Simulation summary

Li4Cl3Br (Pm-3m) was studied in SCAN, where its computed maximum bandgap in the neighbourhood of the Fermi energy equals 6.920 eV and its computed occupied-unoccupied gap equals 6.920 eV.